First-principles data

| Compound | System | Functional | Remark | O 1s binding energy shift without final-state effects, relative to the O average in the defect-free film [eV] | O 1s BE shift (initial state only, same atom, defective minus pristine) [eV] |
|---|---|---|---|---|---|
| amorphous InGaZnO₄ | O atom (bonded to 2 Ga and 2 Zn; 2.83 Å from the defect) at interstitial H (charge -1; as H on metal; nearest metals Zn at 1.7 Å, Ga at 1.8 Å, Zn at 2.7 Å, Ga at 2.9 Å and Zn at 3.0 Å) | DFT-r2SCAN | not checked against measurements; a learned potential made the glass; usually not the lowest form at this charge; without the cell's charged background, about 0.2 eV higher per unit of positive charge; with the core hole its sign may differ | -0.24 | -0.07 |